Simulation summary

unimolecular decomposition of CrF2(g) to CrF(g) and F(g) by B2GP-PLYP-D3(BJ)//ωB97X-D3(BJ) (remark: not checked against measurements) -> bond dissociation energy at 0 K 5.19 eV
the gas-phase dissociation ZnEt2(NMe3) → ZnEt(NMe3) + C2H5 by PBE0-D3(BJ)//ωB97X-D3(BJ) (remark: not checked against measurements) -> bond dissociation energy at 0 K 2.74 eV
gas-phase dissociation Mo(acac)2 → Mo(acac) + acac, acac: acetylacetonato by B2GP-PLYP-D3(BJ)//ωB97X-D3(BJ) (remark: not checked against measurements; a ground state's spin is unsure) -> bond dissociation energy at 0 K 5.76 eV
the gas-phase dissociation AlH3(OH2) → AlH2(OH2) + H by CCSD(T)//ωB97X-D3(BJ) (remark: not checked against measurements) -> bond dissociation energy at 0 K 3.73 eV
gas-phase dissociation MoCl5(SMe) → MoCl5 + SMe by B2GP-PLYP-D3(BJ)//ωB97X-D3(BJ) (remark: not checked against measurements) -> bond dissociation energy at 0 K 0.83 eV
unimolecular decomposition of LaOBr(g) to LaO(g) and Br(g) by r2SCAN-D4//ωB97X-D3(BJ) (remark: not checked against measurements) -> bond dissociation energy at 0 K 4.41 eV
gas-phase dissociation In(vinyl)2 → In(vinyl) + C2H3 by B2GP-PLYP-D3(BJ)//ωB97X-D3(BJ) (remark: not checked against measurements) -> bond dissociation energy at 0 K 1.36 eV
gas-phase dissociation ZnMe(hfac) → Zn(hfac) + CH3, hfac: hexafluoroacetylacetonato by ωB97M-V//ωB97X-D3(BJ) (remark: not checked against measurements) -> bond dissociation energy at 0 K 3.20 eV
gas-phase dissociation Zr(CF3)(OMe)3 → Zr(OMe)3 + CF3 by r2SCAN-D4//ωB97X-D3(BJ) (remark: not checked against measurements) -> bond dissociation energy at 0 K 3.03 eV
unimolecular decomposition of WCl2(NH2)(g) to WCl(NH2)(g) and Cl(g) by B2GP-PLYP-D3(BJ)//ωB97X-D3(BJ) (remark: not checked against measurements; a ground state's spin is unsure) -> bond dissociation energy at 0 K 4.67 eV
reaction SeBr(g) → Se(g) + Br(g) by ωB97M-V//ωB97X-D3(BJ) (remark: not checked against measurements) -> bond dissociation energy at 0 K 2.24 eV
gas-phase dissociation ZnEt(iBu) → ZnEt + iBu by ωB97M-V//ωB97X-D3(BJ) (remark: not checked against measurements) -> bond dissociation energy at 0 K 2.95 eV
MnBr(CO)3 → MnBr(CO)2 + CO (gas phase) by r2SCAN-D4//ωB97X-D3(BJ) (remark: not checked against measurements) -> bond dissociation energy at 0 K 1.66 eV
vapor-phase Al2Cl6 splitting into two neutral AlCl3 species by CCSD(T)//ωB97X-D3(BJ) (remark: not checked against measurements) -> bond dissociation energy at 0 K 1.31 eV
the gas-phase dissociation Ni(CO)3(thf) → Ni(CO)3 + THF, thf: tetrahydrofuran by B2GP-PLYP-D3(BJ)//ωB97X-D3(BJ) (remark: not checked against measurements) -> bond dissociation energy at 0 K 0.78 eV
gas-phase dissociation SiCpH3 → SiH3 + Cp by r2SCAN-D4//ωB97X-D3(BJ) (remark: not checked against measurements) -> bond dissociation energy at 0 K 2.71 eV
gas-phase dissociation ZrF2(NMe2) → ZrF(NMe2) + F by ωB97M-V//ωB97X-D3(BJ) (remark: not checked against measurements; a ground state's spin is unsure) -> bond dissociation energy at 0 K 7.06 eV
unimolecular decomposition of WCl4Br(g) to WCl4(g) and Br(g) by B2GP-PLYP-D3(BJ)//ωB97X-D3(BJ) (remark: not checked against measurements) -> bond dissociation energy at 0 K 2.33 eV
unimolecular decomposition of TaHF(g) to TaH(g) and F(g) by B2GP-PLYP-D3(BJ)//ωB97X-D3(BJ) (remark: not checked against measurements; includes a large, rough spin-orbit shift; a ground state's spin is unsure) -> bond dissociation energy at 0 K 6.34 eV
the gas-phase dissociation SeI2 → SeI + I by ωB97M-V//ωB97X-D3(BJ) (remark: not checked against measurements) -> bond dissociation energy at 0 K 1.40 eV
gas-phase dissociation Si(NMe2)(OMe) → Si(OMe) + NMe2 by CCSD(T)//ωB97X-D3(BJ) (remark: not checked against measurements) -> bond dissociation energy at 0 K 4.01 eV
unimolecular decomposition of GaClI2(g) to GaI2(g) and Cl(g) by ωB97M-V//ωB97X-D3(BJ) (remark: not checked against measurements) -> bond dissociation energy at 0 K 3.96 eV
gas-phase dissociation ZnMe(SiH3) → Zn(SiH3) + CH3 by r2SCAN-D4//ωB97X-D3(BJ) (remark: not checked against measurements) -> bond dissociation energy at 0 K 2.82 eV
gas-phase dissociation BHEt → BEt + H by B2GP-PLYP-D3(BJ)//ωB97X-D3(BJ) (remark: not checked against measurements) -> bond dissociation energy at 0 K 3.26 eV